Computed values

compound; space group; case; theory; remark; magnetic moment [Bohr magnetons per atom]
cubic Co3Ni(111); #221; 8.0 Å film; HSE06; doubtful: the cells may be in different spin or electronic states, so their differences needn't come from the stated change; 1.74